Calculated properties

Within HISS, nitrogen substituting for oxygen near the interface of amorphous HfO2 on amorphous In3GaZn2O8 (interface 1, depth 6.4 Å into a-In3GaZn2O8, CN(Ga) = 1, CN(In) = 2, CN(Zn) = 1) (remark: one site in one model; includes a wider rearrangement of the stack; not converged with the cell's size; its depth differs with its charge; the same calculation in HSE06 missed its lab check) is found to have an Et − Ev (+5/+4), a-In3GaZn2O8 of 1.30 eV and an Et − Ev (+4/+2), a-In3GaZn2O8 of 1.74 eV.